Compound & Case & Theory & H–C bond length at the defect [Å] & Defect bond length d_H-Si (shortest) [Å] \\
\hline
zinc blende silicon carbide & H interstitial complexed with a H interstitial, 3C host, defect with charge 0 and Cs point-group symmetry & RPBE at r²SCAN's lattice & 1.088 & 1.486 \\